{"formula": "Rh2Hf3O9", "sg": "C2/c", "xc": "HSE06", "calculated band gap [eV]": 2.72}
{"formula": "V5TaAl4Ga3Zn10CuN24", "sg": "P1", "xc": "r2SCAN", "magnetic moment per atom [μ_B/atom]": 0.00}
{"formula": "Zr2AuN", "sg": "Cmcm", "case": "(010) surface", "xc": "r2SCAN", "work function φ [eV]": 4.62}
{"formula": "GaCu2S3", "sg": "Cc", "xc": "r2SCAN", "G [GPa]": 30, "Young's modulus E [GPa]": 80}
{"formula": "AgBa18N6F17", "sg": "P1", "xc": "r2SCANh", "calculated band gap [eV]": 1.89}
{"formula": "IrPt7O15F", "sg": "P3_1", "xc": "B3LYP", "formation energy [eV per atom]": -0.54}
{"formula": "TlSbO4", "sg": "C2/c", "xc": "r2SCAN", "crystal density [g/cm³]": 8.06, "E_coh [eV per atom]": 3.80}
{"formula": "Ca2Rb3Cl7", "sg": "I4/mmm", "case": "element: Cl", "xc": "r2SCAN+rVV10", "principal component of the electric field gradient at the chlorine nucleus [10²¹ V/m²]": 2.80, "chlorine quadrupole asymmetry parameter": 0.00, "³⁵Cl nuclear quadrupole coupling constant [MHz]": 5.54, "³⁵Cl nuclear quadrupole resonance frequency [MHz]": 2.77}